Computed values

Crystal  Space group  System  Method  Distance from the Rh atom to its nearest neighbour, Ge (charge -2) [Å]  Displacement of the Rh atom from the lattice site (charge -2) [Å]  Distance from the Rh atom to its nearest neighbour, Ge (charge -3) [Å]  Displacement of the Rh atom from the lattice site (charge -3) [Å]
Ge4Se3S  P-1  Rh on Ge's site, an ordered alloy, on the 2i site with 1 S + 2 Se neighbours at a mean 2.53 Å  HSE06  2.44  0.94  2.39  0.95